Compound  System  Method  Remark  Result
a free-standing (011) film of 8 cation layers cut from polar orthorhombic (Pca21) HfO2  polar axis c, with 3 H2O taken up on each face per 37 Å² cell  r²SCAN+rVV10  not checked against measurements  mean QTAIM charge of the cations in cation plane 7 from the surface at the positive end of the polarization 2.66 e; mean QTAIM charge of the cations in cation plane 8 from the surface at the positive end of the polarization 2.67 e
free-standing (100) slab of polar orthorhombic (Pca21) Hf$_{0.5}$Zr$_{0.5}$O$_{2}$ with 8 cation layers  c as the polar axis, Hf and Zr alternating plane by plane, 2 O removed from each face of the 26 Å² slab cell with 2 F added for each one  r²SCAN+rVV10  not checked against measurements  mean QTAIM charge of the cations in cation plane 7 from the surface at the positive end of the polarization 2.67 e; mean QTAIM charge of the cations in cation plane 8 from the surface at the positive end of the polarization 2.76 e
free-standing (101) slab of polar orthorhombic (Pca21) ZrO$_{2}$ with 8 cation layers  polarization along c, 1 Cl⁻ adsorbed on the positive surface and 1 H⁺ on the negative surface per 37 Å² cell  r²SCAN+rVV10  not checked against measurements  mean QTAIM charge of the cations in cation plane 7 from the surface at the positive end of the polarization 2.67 e; mean QTAIM charge of the cations in cation plane 8 from the surface at the positive end of the polarization 2.61 e
a free-standing (010) film of 10 cation layers cut from β (C2/m) Ga2O3  indexed on a 12.2 × 3.0 × 5.8 Å cell, with 2 × (O replaced by 2 F) on each face per 69 Å² cell  r²SCAN+rVV10  not checked against measurements  mean QTAIM charge of the cations in cation plane 7 from the surface with the higher vacuum level 1.96 e; mean QTAIM charge of the cations in cation plane 8 from the surface with the higher vacuum level 1.95 e; mean QTAIM charge of the cations in cation plane 9 from the surface with the higher vacuum level 1.96 e; mean QTAIM charge of the cations in cation plane 10 from the surface with the higher vacuum level 1.96 e